Calculated properties

CsCuZrBr$_6$ (C2) by r²SCAN+rVV10 => number of electrons in occupied 5p states per Cs atom 6.0, occupied Cs 5p band center relative to the valence band maximum -7.89 eV, number of electrons in occupied 3d states per Cu atom 9.8, occupied Cu 3d band center relative to the valence band maximum -0.90 eV, number of electrons in occupied 4d states per Zr atom 2.5, number of electrons in occupied 4p states per Br atom 5.4
potassium tetrasilicate (P-1) by r2SCAN => number of electrons in occupied 3p states per K atom 6.0, occupied K 3p band center relative to the valence band maximum -11.00 eV, number of electrons in occupied 3p states per Si atom 0.9, occupied Si 3p band center relative to the valence band maximum -5.10 eV, number of electrons in occupied 2p states per O atom 5.2, occupied O 2p band center relative to the valence band maximum -3.07 eV
Y$_2$Ni$_7$Al$_{12}$ (P-6) by r2SCAN => number of electrons in occupied 4d states per Y atom 2.2, band center ε_4d − E$_F$ of occupied Y states -2.46 eV, number of electrons in occupied 3d states per Ni atom 8.9, band center ε_3d − E$_F$ of occupied Ni states -2.29 eV, number of electrons in occupied 3p states per Al atom 2.3, band center ε_3p − E$_F$ of occupied Al states -3.79 eV
La$_2$Zn$_2$Ge (C2/m) by r2SCAN => number of electrons in occupied 5d states per La atom 2.5, band center ε_5d − E$_F$ of occupied La states -1.86 eV, number of electrons in occupied 4f states per La atom 0.2, band center ε_4f − E$_F$ of occupied La states -1.40 eV, number of electrons in occupied 3d states per Zn atom 9.9, band center ε_3d − E$_F$ of occupied Zn states -7.38 eV
Zr$_4$CNS$_2$ (P-3m1) by r2SCAN => number of electrons in occupied 3p states per S atom 4.6, band center ε_3p − E$_F$ of occupied S states -5.45 eV
Y2VGa6 (P-3m1) by r2SCAN => number of electrons in occupied 4d states per Y atom 2.2, band center ε_4d − E$_F$ of occupied Y states -2.57 eV, number of electrons in occupied 3d states per V atom 3.9, band center ε_3d − E$_F$ of occupied V states -1.43 eV, number of electrons in occupied 4s states per Ga atom 1.1, band center ε_4s − E$_F$ of occupied Ga states -6.61 eV
Y$_6$NiGe$_2$ (P-62m) by r2SCAN => number of electrons in occupied 4p states per Ge atom 3.3, band center ε_4p − E$_F$ of occupied Ge states -1.94 eV
ThScZn$_2$Ga$_2$ (P-3m1) by r2SCAN => number of electrons in occupied 3d states per Zn atom 9.9, band center ε_3d − E$_F$ of occupied Zn states -7.61 eV, number of electrons in occupied 4s states per Ga atom 1.3, band center ε_4s − E$_F$ of occupied Ga states -6.79 eV, number of electrons in occupied 4p states per Ga atom 2.9, band center ε_4p − E$_F$ of occupied Ga states -2.46 eV
Na2Te2O5 (C2/c) by r2SCAN => number of electrons in occupied 5s states per Te atom 1.3, occupied Te 5s band center relative to the valence band maximum -8.34 eV, number of electrons in occupied 5p states per Te atom 2.0, occupied Te 5p band center relative to the valence band maximum -4.17 eV, number of electrons in occupied 2p states per O atom 5.0, occupied O 2p band center relative to the valence band maximum -2.50 eV
AuGeTe (Pca2$_1$) by r2SCAN => number of electrons in occupied 5s states per Te atom 1.9, band center ε_5s − E$_F$ of occupied Te states -11.65 eV, number of electrons in occupied 5p states per Te atom 4.2, band center ε_5p − E$_F$ of occupied Te states -3.33 eV
Ti$_5$VGa$_2$ (P-4m2) by r2SCAN => number of electrons in occupied 3d states per Ti atom 2.9, band center ε_3d − E$_F$ of occupied Ti states -1.38 eV, number of electrons in occupied 3d states per V atom 3.9, band center ε_3d − E$_F$ of occupied V states -1.35 eV, number of electrons in occupied 4s states per Ga atom 1.2, band center ε_4s − E$_F$ of occupied Ga states -7.05 eV
Tl$_2$CuCl$_2$F$_2$ (Cmce) by r²SCAN+U+rVV10 => number of electrons in occupied 6s states per Tl atom 1.9, occupied Tl 6s band center relative to the valence band maximum -2.84 eV, number of electrons in occupied 6p states per Tl atom 0.6, occupied Tl 6p band center relative to the valence band maximum -3.09 eV, number of electrons in occupied 3d states per Cu atom 9.2, occupied Cu 3d band center relative to the valence band maximum -4.00 eV
CaYSe$_2$F (P4/nmm) by r2SCAN => number of electrons in occupied 4d states per Y atom 1.6, occupied Y 4d band center relative to the valence band maximum -2.70 eV, number of electrons in occupied 4p states per Se atom 4.9, occupied Se 4p band center relative to the valence band maximum -2.08 eV, number of electrons in occupied 2p states per F atom 5.8, occupied F 2p band center relative to the valence band maximum -4.90 eV
AuNb(PO4)2 (C2/m) by r2SCAN => number of electrons in occupied 2p states per O atom 5.0, occupied O 2p band center relative to the valence band maximum -4.50 eV
Ta2NbMo (Fm-3m) by r2SCAN => number of electrons in occupied 5d states per Ta atom 3.9, band center ε_5d − E$_F$ of occupied Ta states -1.82 eV, number of electrons in occupied 4d states per Nb atom 4.3, band center ε_4d − E$_F$ of occupied Nb states -1.77 eV, number of electrons in occupied 4d states per Mo atom 5.3, band center ε_4d − E$_F$ of occupied Mo states -1.91 eV
Zr$_2$Au (C2/m) by r2SCAN => number of electrons in occupied 4d states per Zr atom 3.1, band center ε_4d − E$_F$ of occupied Zr states -1.69 eV, number of electrons in occupied 5d states per Au atom 9.5, band center ε_5d − E$_F$ of occupied Au states -5.32 eV
La$_2$MnNi$_9$ (Cmmm) by r2SCAN => number of electrons in occupied 3d states per Ni atom 8.8, band center ε_3d − E$_F$ of occupied Ni states -1.81 eV
CaMg$_5$Sn$_6$ (C2/m) by r2SCAN => number of electrons in occupied 5s states per Sn atom 1.8, band center ε_5s − E$_F$ of occupied Sn states -7.20 eV, number of electrons in occupied 5p states per Sn atom 3.4, band center ε_5p − E$_F$ of occupied Sn states -2.60 eV
La$_{11}$Cu$_4$Si$_6$ (C2/m) by r2SCAN => number of electrons in occupied 3p states per Si atom 3.1, band center ε_3p − E$_F$ of occupied Si states -1.69 eV
Fr$_2$AgSbI$_6$ (Fm-3m) by r²SCAN+rVV10 => number of electrons in occupied 4d states per Ag atom 9.9, occupied Ag 4d band center relative to the valence band maximum -3.77 eV, number of electrons in occupied 5s states per Sb atom 2.0, occupied Sb 5s band center relative to the valence band maximum -8.81 eV, number of electrons in occupied 5p states per Sb atom 2.5, number of electrons in occupied 5p states per I atom 5.4
Yb$_3$Cu$_6$Sn$_5$ (Immm) by r2SCAN => number of electrons in occupied 5d states per Yb atom 2.0, band center ε_5d − E$_F$ of occupied Yb states -3.69 eV, number of electrons in occupied 4f states per Yb atom 13.7, band center ε_4f − E$_F$ of occupied Yb states -0.29 eV, number of electrons in occupied 3d states per Cu atom 9.7, band center ε_3d − E$_F$ of occupied Cu states -3.27 eV
NbFeCoZn (F-43m) by r2SCAN => number of electrons in occupied 4d states per Nb atom 4.7, band center ε_4d − E$_F$ of occupied Nb states -2.48 eV, number of electrons in occupied 3d states per Fe atom 6.9, band center ε_3d − E$_F$ of occupied Fe states -2.00 eV, number of electrons in occupied 3d states per Co atom 7.8, band center ε_3d − E$_F$ of occupied Co states -2.26 eV
Mg$_5$Sn$_2$Ge$_2$ (Cmce) by r2SCAN => number of electrons in occupied 5s states per Sn atom 1.8, band center ε_5s − E$_F$ of occupied Sn states -7.29 eV, number of electrons in occupied 5p states per Sn atom 3.5, band center ε_5p − E$_F$ of occupied Sn states -2.60 eV, number of electrons in occupied 4s states per Ge atom 1.7, band center ε_4s − E$_F$ of occupied Ge states -8.95 eV
Mg$_2$NiSbO$_6$ (P2$_1$/m) by r²SCAN+U => number of electrons in occupied 2p states per O atom 5.2, occupied O 2p band center relative to the valence band maximum -2.66 eV